Computed values

NbS in F-43m / LDA (remark: doubtful: it includes the strain energy of another functional's geometry) / relative total energy (P6̄m2 phase taken as zero): 747.1 meV atom⁻¹
trigonal Mo₂SSe₂Te in P3m1, no. 156, uniaxially strained by -0.75% along [0001] / MACE-MPA-0+D3(BJ) (machine-learned potential) / ΔE vs. the undeformed cell: 0.204 meV atom⁻¹ / uniaxial stress (+ tensile, − compressive): -0.419 GPa
rhombohedral InGaPAs in R3m, no. 160 / r²SCAN / calculated minimum vertical band gap: 0.300 eV
BiBr3, sheet / HSE06@PBE / calculated minimum vertical band gap: 3.957 eV
trigonal Al₂Ni in P3̄m1, no. 164, (0001) in-plane biaxial strain of +1.5% / AM05 / DOS near EF (about ±0.2 eV): 0.430 states/eV per atom
rhombohedral ordered SnS₀.₅Te₀.₅ in R3̄m, no. 166 / PW91 / atomic volume: 28.5 Å³ per atom
trigonal CaZn₂AsBi in P3m1, no. 156 / PBEsol / density: 6.447 g/cc / nearest-neighbor distance averaged over all atoms: 2.680 Å / cell parameter a: 4.321 Å / c-axis lattice parameter: 7.244 Å / avg. 1NN shell distance (Zn site): 2.771 Å
monoclinic AlInO₃ in C2/m, no. 12 / SevenNet-0 (machine-learned potential) / atomic volume: 11.3 Å³ per atom
orthorhombic Sn₃GeSi₂N₈ in Imm2, no. 44, [001]–[010] shear strain: +1.12% / PBEsol / directionally averaged hole effective mass (harmonic mean): 0.818 m₀ / ΔE vs. the undeformed cell: 0.753 meV atom⁻¹ / shear stress component: 1.958 GPa
rhombohedral ScFeLa₂O₆ in R3̄, no. 148, uniaxially strained by +1.5% along [0001] / PBE (remark: doubtful: the run may have ended in a false, metastable or unconverged electronic or spin state) / magnetic moment: 0.10 μB/atom
cubic Ga₂PdLi in Fm3̄m, no. 225, under 5 GPa pressure / PET-OMat-S (machine-learned potential) (remark: without LO-TO splitting) / highest-frequency Γ mode without LO–TO splitting: 368 cm-1
tetragonal TiZr₂HfO₈ in I4̄2m, no. 121 / PBEsol / electron band mass: 2.89 m₀